Calculated properties

- amorphous carbon (2.3 g/cc): r²SCAN+rVV10 (remark: a learned potential made the glass; this method failed its lab check; its conductivities tend to be low) Allen-Feldman thermal conductivity (100 K) 0.463 W/(m K), Allen-Feldman thermal conductivity (150 K) 0.857 W/(m K), Allen-Feldman thermal conductivity (200 K) 1.26 W/(m K), Allen-Feldman thermal conductivity (250 K) 1.63 W/(m K), Allen-Feldman thermal conductivity (400 K) 2.46 W/(m K), Allen-Feldman thermal conductivity (500 K) 2.80 W/(m K)
- amorphous aluminum silicon calcium oxide (Si/(Al+Si+Ca) = 0.23, Ca/(Al+Si+Ca) = 0.21): r²SCAN+rVV10 (remark: a learned potential made the glass; this method failed its lab check; its conductivities tend to be low) Allen-Feldman thermal conductivity (100 K) 0.482 W/(m K), Allen-Feldman thermal conductivity (150 K) 0.697 W/(m K), Allen-Feldman thermal conductivity (200 K) 0.848 W/(m K), Allen-Feldman thermal conductivity (250 K) 0.955 W/(m K), Allen-Feldman thermal conductivity (400 K) 1.13 W/(m K), Allen-Feldman thermal conductivity (500 K) 1.19 W/(m K)
- amorphous strontium aluminum silicon oxide (Al/(Sr+Al+Si) = 0.3, Si/(Sr+Al+Si) = 0.3): r²SCAN+rVV10 (remark: a learned potential made the glass; this method failed its lab check; its conductivities tend to be low) Allen-Feldman thermal conductivity (100 K) 0.378 W/(m K), Allen-Feldman thermal conductivity (150 K) 0.493 W/(m K), Allen-Feldman thermal conductivity (200 K) 0.569 W/(m K), Allen-Feldman thermal conductivity (250 K) 0.623 W/(m K), Allen-Feldman thermal conductivity (400 K) 0.714 W/(m K), Allen-Feldman thermal conductivity (500 K) 0.744 W/(m K)
- a-AlHfON (41.2 at.% Al, 3.6 at.% Hf, 27.6 at.% O and 27.6 at.% N): r²SCAN+rVV10 (remark: a learned potential made the glass; this method failed its lab check; its conductivities tend to be low) Allen-Feldman thermal conductivity at 300 K 1.30 W/(m K), thermal diffusivity at 300 K 0.553 mm²/s
- amorphous Ti49B31Ta20: r2SCAN (remark: a learned potential made the glass; this method failed its lab check) total thermal conductivity at 300 K 4.23 W/(m K), electronic thermal conductivity at 300 K 3.69 W/(m K), vibrational thermal conductivity at 300 K 0.54 W/(m K)
- amorphous titanium germanium niobium oxide (Ge/(Ti+Ge+Nb) = 0.22, Nb/(Ti+Ge+Nb) = 0.17): r²SCAN+rVV10 (remark: a learned potential made the glass; this method failed its lab check; its conductivities tend to be low) Allen-Feldman thermal conductivity at 300 K 0.958 W/(m K), thermal diffusivity at 300 K 0.401 mm²/s
- amorphous silicon strontium oxide (Sr/(Si+Sr) = 0.11): r²SCAN+rVV10 (remark: a learned potential made the glass; this method failed its lab check; its conductivities tend to be low) Allen-Feldman thermal conductivity at 300 K 0.841 W/(m K), thermal diffusivity at 300 K 0.499 mm²/s
- a-Si–Te (34 at.% Si and 66 at.% Te): r²SCAN+rVV10 (remark: a learned potential made the glass) density 4.39 g/cm³
- amorphous indium tin silicon tungsten oxide (Sn/(In+Sn+Si+W) = 0.23, Si/(In+Sn+Si+W) = 0.08, W/(In+Sn+Si+W) = 0.06): r²SCAN+rVV10 (remark: a learned potential made the glass; this method failed its lab check; its conductivities tend to be low) Allen-Feldman thermal conductivity (100 K) 0.403 W/(m K), Allen-Feldman thermal conductivity (150 K) 0.524 W/(m K), Allen-Feldman thermal conductivity (200 K) 0.607 W/(m K), Allen-Feldman thermal conductivity (250 K) 0.664 W/(m K), Allen-Feldman thermal conductivity (400 K) 0.752 W/(m K), Allen-Feldman thermal conductivity (500 K) 0.779 W/(m K)
- a-HfO (atomic ratio Hf:O = 33.3:66.7), Ru substitutional on Hf, mean across sites: HSE06 (remark: this method missed its lab check; a learned potential made the glass; only 3 of 6 sites gave a value) vertical level above valence band (charge +1 to +2) -0.13 eV, vertical level below conduction band (charge +1 to +2) 5.74 eV
- a-As–Se–S (34 at.% As, 32 at.% Se and 34 at.% S): r²SCAN+rVV10 (remark: a learned potential made the glass; this method failed its lab check; its conductivities tend to be low) Allen-Feldman thermal conductivity (600 K) 0.157 W/(m K)
- amorphous hafnium lanthanum oxide (La/(Hf+La) = 0.14): r²SCAN+rVV10 (remark: a learned potential made the glass) harmonic heat capacity (100 K) 0.120 J/(g K), harmonic heat capacity (150 K) 0.176 J/(g K), harmonic heat capacity (200 K) 0.220 J/(g K), harmonic heat capacity (250 K) 0.252 J/(g K), harmonic heat capacity (300 K) 0.276 J/(g K), harmonic heat capacity (400 K) 0.305 J/(g K)
- a-Ge–As–Te–Se (6 at.% Ge, 10 at.% As, 76 at.% Te and 8 at.% Se): r²SCAN+rVV10 (remark: a learned potential made the glass; its conductivities tend to be high) Cahill-Pohl minimum thermal conductivity at 300 K 0.23 W/(m K), Cahill-Pohl minimum thermal conductivity at high temperature 0.23 W/(m K), longitudinal speed of sound 2.17 km/s, transverse speed of sound 1.16 km/s
- a-SiC (2.591 g/cc): r2SCAN (remark: a learned potential made the glass) static dielectric constant 12.602
- amorphous Sn56In20Si15Ga9 oxide: r²SCAN+rVV10 (remark: a learned potential made the glass) harmonic heat capacity (500 K) 0.481 J/(g K), harmonic heat capacity (600 K) 0.499 J/(g K)
- a-Ga–Ge–Te–Se (10 at.% Ga, 32 at.% Ge, 20.3 at.% Te and 37.7 at.% Se): r²SCAN+D3 (remark: a learned potential made the glass) formation energy -0.184 eV/atom